Within r2SCAN, PdPt$_2$Sb$_2$ (space group R-3m) (under uniaxial strain of -2% in the [1-100] direction) is found to have a calculated energy band gap of 0.00 eV.